Computed values

- Sc3NiC4 in Immm: MS-B86bl average DOS within approximately ±0.2 eV of the Fermi level 0.238 states/eV per atom
- YCuP in I41md, (110) surface, 4.1 Å film: HSE average DOS within approximately ±0.2 eV of the Fermi level 0.358 states/eV per atom
- Co2AgSn4 in R-3m, (0001) surface, 9.0-Å-thick slab: BEEF-vdW (remark: doubtful) average DOS within approximately ±0.2 eV of the Fermi level 0.665 states/eV per atom
- Mg2La3Pt2AuIn in Amm2, (010) surface, 6.6-Å-thick slab: HSE average DOS within approximately ±0.2 eV of the Fermi level 0.605 states/eV per atom
- Ag5Al in Cmmm, (010) surface, 18.1 Å film: LDA (remark: doubtful) average DOS within approximately ±0.2 eV of the Fermi level 0.304 states/eV per atom
- hcp Ca in P63/mmc, (0001) surface, 9.6 Å film: GGA-PBEsol (remark: doubtful) average DOS within approximately ±0.2 eV of the Fermi level 1.571 states/eV per atom
- Mn3Sn2 in R-3m, (10-11) surface, 4.5-Å-thick slab: r²SCAN (remark: not the ground state) average DOS within approximately ±0.2 eV of the Fermi level 0.562 states/eV per atom, spin polarization around the Fermi energy -14.01 %, largest local spin magnetic moment μ_spin 4.188 μB
- Y4ScAu5 in P4/mmm: vdW-DF3-opt2 average DOS within approximately ±0.2 eV of the Fermi level 0.661 states/eV per atom
- Au4Cu2Zn3, film, in (001) orientation,, ca. 12 Å thick, in the ordered crystal's own setting, outermost Au sites occupied by Cd: r²SCAN average DOS within approximately ±0.2 eV of the Fermi level 0.313 states/eV per atom
- BaPtPdIn2 in P4/nmm, (100) surface, 4.7-Å-thick slab: GGA-PBEsol (remark: doubtful) average DOS within approximately ±0.2 eV of the Fermi level 0.422 states/eV per atom
- PdNi2Sn4 in R-3m: AM05 average DOS within approximately ±0.2 eV of the Fermi level 0.357 states/eV per atom
- LaRhPdSbAs, film, in (100) orientation,, thickness ≈ 9 Å, indices referred to the ordered cell: HSE average DOS within approximately ±0.2 eV of the Fermi level 0.425 states/eV per atom
- Heusler Ni2CuSb, (110) surface, 10.4-Å-thick slab: LDA average DOS within approximately ±0.2 eV of the Fermi level 0.616 states/eV per atom
- double perovskite strontium iron molybdenum oxide in I4/m: HSE average DOS within approximately ±0.2 eV of the Fermi level 0.153 states/eV per atom, spin polarization around the Fermi energy -100 %, largest local spin magnetic moment μ_spin 4.029 μB
- Ta2Co3Au2 in R-3m, (0001) surface, 19.9-Å-thick slab: GGA-PBEsol (remark: doubtful: the cells may be in different spin or electronic states, so their differences needn't come from the stated change) average DOS within approximately ±0.2 eV of the Fermi level 0.852 states/eV per atom
- MnFe2Ni in P4mm, (110) surface, 5.2 Å film: r²SCAN average DOS within approximately ±0.2 eV of the Fermi level 0.761 states/eV per atom, spin polarization around the Fermi energy -58.67 %, largest local spin magnetic moment μ_spin 3.955 μB